According to r2SCAN+rVV10, Ir3Si (001) deposited on Bi2Te2S (0001) has a shortest nearest-neighbor distance across the interface of 2.61 angstrom and an interfacial dipole energy of 0.837 eV.
At the r2SCAN+rVV10 level, Fm-3m Ag(111) on Fd-3m Ca2Nb2O7(110) shows a shortest nearest-neighbor distance across the interface of 2.36 angstrom and an interfacial dipole energy of 0.471 eV.
According to r2SCAN+rVV10, TiN (100) deposited on CsCl (110) has a shortest nearest-neighbor distance across the interface of 2.92 angstrom and an interfacial dipole energy of 1.11 eV.
According to r2SCAN+rVV10, Ta5Si3 (110) deposited on AlAsO4 (10-12), fit 2 has a shortest nearest-neighbor distance across the interface of 1.91 angstrom.
According to r2SCAN+rVV10, Nb (110) deposited on AlGaAs2 (100) [zincblende (110)] has a shortest nearest-neighbor distance across the interface of 2.50 angstrom and an interfacial dipole energy of 0.353 eV.
According to r2SCAN+rVV10, Fm-3m NbN(100) on P4/nmm PrOCl(001) has a shortest nearest-neighbor distance across the interface of 2.99 angstrom and an interfacial dipole energy of 0.0332 eV.
At the r2SCAN+rVV10 level, P6/mmm ZrB2(0001) on I41/amd BaCu2O2(112) shows a shortest nearest-neighbor distance across the interface of 2.07 angstrom and an interfacial dipole energy of 1.08 eV.
According to r2SCAN+rVV10, Pmmn Cu3Sn(021) on Pm-3m Na3OCl(100) has a shortest nearest-neighbor distance across the interface of 1.96 angstrom and an interfacial dipole energy of 2.44 eV.
According to r2SCAN+rVV10, Sm (0001) deposited on TiS2 (0001) has a shortest nearest-neighbor distance across the interface of 2.66 angstrom and an interfacial dipole energy of -2.49 eV.
According to r2SCAN+rVV10, MgAu (100) deposited on MgIn2S4 (100) has a shortest nearest-neighbor distance across the interface of 2.45 angstrom and an interfacial dipole energy of -1.72 eV.
At the r2SCAN+rVV10 level, PrMg (110) deposited on MgAl2Se4 (0001) shows a shortest nearest-neighbor distance across the interface of 3.12 angstrom and an interfacial dipole energy of 0.112 eV.
At the r2SCAN+rVV10 level, P42/mnm MgTa2O6(100) on R-3m B(10-11) shows a shortest nearest-neighbor distance across the interface of 1.46 angstrom.
According to r2SCAN+rVV10, hexagonal Co (0001) deposited on cubic CdS (110) has a shortest nearest-neighbor distance across the interface of 2.29 angstrom and an interfacial dipole energy of 0.850 eV.
At the r2SCAN+rVV10 level, hexagonal NbN (10-12) deposited on HgCdTe2 (001) [zincblende (100)], fit 2 shows a shortest nearest-neighbor distance across the interface of 2.74 angstrom and an interfacial dipole energy of -0.352 eV.
At the r2SCAN+rVV10 level, Al (111) deposited on Na2HgO2 (001) shows a shortest nearest-neighbor distance across the interface of 1.79 angstrom and an interfacial dipole energy of 1.51 eV.
At the r2SCAN+rVV10 level, I-42m Zr3GeO8(001) on Fd-3m Ca2Ta2O7(100) shows a shortest nearest-neighbor distance across the interface of 2.00 angstrom and an interfacial dipole energy of -0.959 eV.